1. In2SbBi (P4mm), neutral Bi-on-In antisite, 32-atom cell: PBE+D3(BJ) mean outward shift of the defect site's first shell of neighbours 0.047 Å, largest shift of a host atom 0.098 Å
2. wurtzite MgTe, neutral tellurium vacancy defect (VTe), 36-atom supercell: PBEsol mean outward shift of the defect site's first shell of neighbours -0.390 Å, largest shift of a host atom 0.572 Å
3. Ge$_{2}$Si (F222), neutral germanium vacancy defect (VGe) (next to 4 Si), biaxially strained by -1% in the (110) plane ({100} in cubic notation), cell of 30 atoms: PBEsol mean outward shift of the defect site's first shell of neighbours -0.459 Å, largest shift of a host atom 0.506 Å
4. Ga$_{2}$AlPAs$_{2}$ (I$\bar{4}$m2), neutral aluminum antisite on the gallium site (AlGa), 30-atom supercell: PBEsol mean outward shift of the defect site's first shell of neighbours 0.004 Å, largest shift of a host atom 0.008 Å
5. In$_{7}$Bi (P$\bar{6}$m2), neutral indium vacancy defect (VIn) (site 2 of 3), 24-atom supercell: PBEsol mean outward shift of the defect site's first shell of neighbours -0.060 Å, largest shift of a host atom 0.126 Å
6. In2PSb (P-4m2), neutral In-on-P antisite, 32-atom cell: LDA mean outward shift of the defect site's first shell of neighbours 0.159 Å, largest shift of a host atom 0.205 Å
7. MgSc4CdAl2 (R-3m), neutral Sc-on-Cd antisite, 32-atom cell: LDA mean outward shift of the defect site's first shell of neighbours 0.039 Å, largest shift of a host atom 0.086 Å
8. Hf$_{2}$CN (P2/m), neutral hafnium vacancy defect (VHf) (site 1 of 4), 24-atom supercell: r²SCAN mean outward shift of the defect site's first shell of neighbours 0.106 Å, largest shift of a host atom 0.128 Å
9. wurtzite InN, neutral nitrogen vacancy defect (VN), 36-atom supercell: PBE mean outward shift of the defect site's first shell of neighbours -0.036 Å, largest shift of a host atom 0.041 Å
10. InGaSe$_{2}$ (R3m), neutral gallium vacancy defect (VGa), 28-atom supercell: r2SCAN+D3(BJ) mean outward shift of the defect site's first shell of neighbours -0.538 Å, largest shift of a host atom 1.192 Å
11. PtPd5GeSi2 (P1), neutral Ge-on-Pd antisite (site 5 of 5), 27-atom cell: r²SCAN mean outward shift of the defect site's first shell of neighbours 0.040 Å, largest shift of a host atom 0.234 Å
12. HfZrC2 (R-3m), neutral Hf-on-Zr antisite, 28-atom cell: PBE mean outward shift of the defect site's first shell of neighbours -0.013 Å, largest shift of a host atom 0.013 Å
13. NbWS$_{4}$ (R3m), neutral tungsten vacancy defect (VW), 24-atom supercell: PBE+D3(BJ) mean outward shift of the defect site's first shell of neighbours 0.037 Å, largest shift of a host atom 0.087 Å
14. GeSb$_{2}$SeTe$_{3}$ (R3m), neutral tellurium antisite on the antimony site (TeSb) (site 2 of 2), 28-atom supercell: PBE mean outward shift of the defect site's first shell of neighbours 0.024 Å, largest shift of a host atom 0.078 Å
15. CdHg$_{2}$SeTe$_{2}$ (P3m1), neutral mercury vacancy defect (VHg) (next to 1 Se and 3 Te), 24-atom supercell: PBEsol mean outward shift of the defect site's first shell of neighbours -0.293 Å, largest shift of a host atom 0.294 Å
16. Ba$_{4}$Zr$_{3}$SnO$_{12}$ (P4/mmm), neutral oxygen vacancy defect (VO) (site 2 of 5), 40-atom supercell: r²SCAN mean outward shift of the defect site's first shell of neighbours 0.012 Å, largest shift of a host atom 0.070 Å